GeSn8C3 (P3m1) by PET-OMAD-S (machine-learned potential) (remark: without LO-TO splitting) -> top zone-centre optical mode 616 cm-1
Ag8Cu (P-3m1) by SevenNet-l3i5 (machine-learned potential) (remark: without LO-TO splitting) -> top zone-centre optical mode 187 cm-1
tetragonal Au$_2$AsPS$_8$ (No. 81) by MACE-MPA-0 (machine-learned potential) (remark: without LO-TO splitting) -> top zone-centre optical mode 377 cm-1
MgTaCo6 (P4/mmm) by PBEsol (remark: without LO-TO splitting) -> top zone-centre optical mode 374 cm-1
orthorhombic RuSi$_3$O$_8$ (No. 71) by SevenNet-l3i5 (machine-learned potential) (remark: without LO-TO splitting) -> top zone-centre optical mode 856 cm-1
orthorhombic Cu$_2$ZnZrS$_4$ (No. 31) by PET-OMat-S+D3(BJ) (machine-learned potential) (remark: without LO-TO splitting) -> top zone-centre optical mode 388 cm-1
tetragonal La$_2$SiO$_2$ (No. 139) by HSE06 (remark: without LO-TO splitting) -> top zone-centre optical mode 473 cm-1
tetragonal Sc$_2$AgGa$_2$ (No. 127) by HISS (remark: without LO-TO splitting) -> top zone-centre optical mode 280 cm-1
tetragonal FeAg$_9$Zn$_2$ (No. 123) by PET-OMat-S (machine-learned potential) (remark: without LO-TO splitting) -> top zone-centre optical mode 170 cm-1
tetragonal Cu$_2$NiSn (No. 123), -1.5% uniaxial strain parallel to [110] by CHGNet 0.3.0 (machine-learned potential) (remark: without LO-TO splitting) -> top zone-centre optical mode 195 cm-1
orthorhombic Sr$_4$Ag$_3$Ga (No. 25) by PET-MAD-S 1.6 (machine-learned potential) (remark: without LO-TO splitting) -> top zone-centre optical mode 151 cm-1
Sc3TiO (Pm-3m) by SevenNet-l3i5 (machine-learned potential) (remark: not the ground state; without LO-TO splitting) -> top zone-centre optical mode 213 cm-1
orthorhombic Fe$_4$CoPt$_3$B$_4$ (No. 38) by PET-OMat-S (machine-learned potential) (remark: without LO-TO splitting) -> top zone-centre optical mode 542 cm-1
KGaS2 (I-42d) by PBEsol (remark: without LO-TO splitting) -> top zone-centre optical mode 370 cm-1
orthorhombic Lu$_6$ZnAl$_5$ (No. 65) by PET-OMat-S (machine-learned potential) (remark: without LO-TO splitting) -> top zone-centre optical mode 261 cm-1
orthorhombic MoIn$_2$SbO$_8$ (No. 65) by PET-OMat-S (machine-learned potential) (remark: without LO-TO splitting) -> top zone-centre optical mode 715 cm-1